DFT results

1. reaction Ni(acac)2* → Ni(acac)* + acac* on Al/Ni-terminated NiAl(110), acac: acetylacetonate: harmonic transition-state theory on optB88-vdW//rev-vdW-DF2 (remark: the same calculation in rev-vdW-DF2 missed its lab check on barriers; no saddle was found on the path) log10 of the forward rate constant in s⁻¹ at 200 °C 11.0, log10 of the forward rate constant in s⁻¹ at 300 °C 11.5, log10 of the forward rate constant in s⁻¹ at 400 °C 11.9, log10 k_b (s⁻¹ per site, unit coverages) at 300 °C 5.5, log10 of the reactive sticking coefficient at 300 °C 0.0
2. gaseous Ga(GeH3)Cl2, name: dichloro(germyl)gallium: B2GP-PLYP-D3(BJ)//ωB97X-D3(BJ) (remark: not checked against measurements) vertical ionization potential 10.39 eV, first adiabatic ionization energy 9.58 eV, vertical electron affinity 0.30 eV, adiabatic EA 1.48 eV, VDE (anion) 2.55 eV